Computed values

compound; space group; functional; remark; energy of mixing from S and Se in the Pm-3m structure [meV/atom]
Se3S; No. 229; PW91; doubtful: it includes the strain energy of another functional's geometry; 9.812